First-principles data

## Pt2YB2C in No. 139, under uniaxial strain of -1% in the [001] direction
mBEEF results
density of states within about 0.2 eV of the Fermi level: 0.319 states/eV per atom

## Sn2Nb in No. 70
DFT-r2SCAN results
bulk modulus: 104 GPa

## Y4SiO8 in No. 12, at a pressure of 6 GPa
DFT-r2SCAN results
longest distance from Y to its first shell of neighbours: 2.482 Å
change in volume: -3.757 %

## Al3Co3MoW in No. 25
DFT-HSE06 results
volume: 13.6 Å³ per atom

## RhFe4Cr in No. 216, biaxial ε∥ = +2.25%, (001) plane
DFT-PBEsol results
remark: doubtful
volume: 11.8 Å³ per atom

## Sc4ZrAu in P4/mmm
DFT-PBEsol results
formation energy: -0.24 eV per atom

## In2CaGeO6 in No. 148, R-3-type order, 20% pairs of dissimilar atoms
DFT-r2SCAN results
formation energy: -2.13 eV per atom

## Co7RuTa4 in No. 10, biaxial ε∥ = -1.2%, (001) plane
DFT-PBEsol results
net magnetic moment: 0.13 μB per atom